PBEsol run on tetragonal (P42/nmc) Hf0.5Zr0.5O2 with Ce on 25% of the cation sites, stress-free, one quasi-random Hf12Zr12Ce8O64 cell (remark: the same calculation in r2SCAN+rVV10 missed its lab check) finished: relative energy (polar Pca2_1 phase = 0) = -3.4 meV per formula unit
PBEsol run on m-ZrO2 (space group P21/c) with substitutional Al at 12.5% and Si at 6.25% of cation sites plus charge-compensating vacancies at 3.12% of O sites, stress-free, one quasi-random Zr26Al4Si2O62 cell (remark: not checked against measurements; the polar phase is strongly distorted) finished: relative energy (polar Pca2_1 phase = 0) = -96.4 meV per formula unit
LDA run on tetragonal (P42/nmc) ZrO2 with Ce on 12.5% of the cation sites, with the dopants filling adjacent cation planes in turn, normal to the polar phase's a axis, stress-free, Zr28Ce4O64 cell (remark: the same calculation in r2SCAN+rVV10 missed its lab check) finished: relative energy (polar Pca2_1 phase = 0) = -14.3 meV per formula unit
r²SCAN+rVV10 run on ZrO2:Ni (9.38 cat%) in the monoclinic P21/c phase with compensating V_O on 4.69% of sites, stress-free, one quasi-random Zr29Ni3O61 cell (remark: not checked against measurements) finished: relative energy (polar Pca2_1 phase = 0) = -16.7 meV per formula unit
PBEsol run on aluminum and tantalum co-doped HfO2, monoclinic P21/c polymorph, 3.12% and 3.12% of cation sites respectively, stress-free, one quasi-random Hf30AlTaO64 cell (remark: not checked against measurements) finished: relative energy (polar Pca2_1 phase = 0) = -63.4 meV per formula unit
r²SCAN+rVV10 run on Al/Nb co-doped orthorhombic Pbcn Hf0.5Zr0.5O2 with 12.5% Al and 12.5% Nb on the cation sites, stress-free, one quasi-random Hf12Zr12Al4Nb4O64 cell (remark: not checked against measurements) finished: relative energy (polar Pca2_1 phase = 0) = 13.5 meV per formula unit
LDA run on m-Hf0.5Zr0.5O2 (space group P21/c) with substitutional Al at 6.25% and Ce at 3.12% of cation sites plus charge-compensating vacancies at 1.56% of O sites, stress-free, one quasi-random Zr15Hf14Al2CeO63 cell (remark: not checked against measurements) finished: relative energy (polar Pca2_1 phase = 0) = -34.5 meV per formula unit
r2SCAN run on tetragonal (P42/nmc) HfO2 with Te on 6.25% of the cation sites, stress-free, one quasi-random Hf30Te2O64 cell (remark: the same calculation in r2SCAN+rVV10 missed its lab check; the tetragonal cell is distorted, and is tetragonal only on average) finished: relative energy (polar Pca2_1 phase = 0) = 77.4 meV per formula unit